Calculated properties

* CaCu3Si2Ge2O12 [C2/m]: PBEsol+U largest atomic spin magnetic moment 0.690 Bohr magnetons
* MgTa2S4 [Imm2], neutral S(Mg) center, 35-atom cell, from the pure elements: r²SCAN+D3(BJ) ΔE_f 2.30 eV
* Au2Ga5 [C2/c], (001) surface, 7.4 Å film: PBEsol+D3(BJ) N(E) within ~0.2 eV of E_F 0.364 states/eV per atom
* brannerite-type ZnV2O6 [C2/m]: HSE06+BSE binding energy of the lowest zero-momentum exciton 0.544 eV, spectral position of the lowest-energy bright exciton 3.271 eV, index of refraction at 589 nm (excitons included) 2.526
* MgSb4Te7 [P-3m1], neutral V(Sb) center (site 1 of 2), 48-atom cell, from the pure elements: r2SCAN (remark: doubtful: it includes the strain energy of another functional's geometry) ΔE_f 1.72 eV
* Pd3NiS4 [P4_2/m], neutral V(Pd) center (site 1 of 2), 32-atom cell: r2SCAN average outward displacement of the defect's nearest neighbors 0.022 angstrom, displacement d_max of the most displaced host atom 0.036 angstrom
* CoPt4Ni [P4/mmm], (110) surface, 7.7 Å film: PBEsol N(E) within ~0.2 eV of E_F 1.382 states/eV per atom, degree of spin polarisation around E_F -38.25 %, largest atomic spin magnetic moment 2.034 Bohr magnetons
* TaRhCu2 [I-4m2]: vdW-DF3-opt2 N(E) within ~0.4 eV of E_F 0.585 states/eV per atom